Calculated properties

amorphous InGaZnO4 quenched at 3 K/ps, In atom (neighbours O at 2.07, 2.15, 2.16, 2.24 and 2.38 Å; nearest metal Zn at 3.00 Å; 4.3 Å from the defect) at an O vacancy (charge +1; the missing O was bonded to 3 In and 1 Zn; nearest metals In at 2.1 Å, Zn at 2.2 Å, In at 2.6 Å, In at 3.1 Å and In at 3.3 Å)
functional: r2SCAN
remark: not checked against measurements; a learned potential made the glass; it may ionize in a larger cell; this method's Ga and In couplings were 30 to 70% too small in two measured radicals; the isotropic part lacks core polarization; this form is never the stable one in HSE06
¹¹⁵In isotropic hyperfine coupling constant: 259 MHz
smallest-magnitude eigenvalue of the In-115 hyperfine matrix: 259 MHz
principal hyperfine parameter Aii of ¹¹⁵In (second largest in magnitude): 259 MHz
principal hyperfine parameter Aii of ¹¹⁵In (largest in magnitude): 261 MHz